Computed values

GGA-PBEsol predicts that orthorhombic Ca2PtO4 in #65 has a formation energy of -2.11 eV/atom. r²SCAN predicts that hexagonal Ru2Si in #194 has a formation energy of -0.14 eV/atom. PET-MAD-S 1.6 (machine-learned potential) gives CaSiH6 in R-3 a formation energy of -0.15 eV/atom. GGA-PBEsol gives ZrTiCo2 in P4/mmm (P4/mmm order with 67% unlike pairs) a formation energy of -0.32 eV/atom.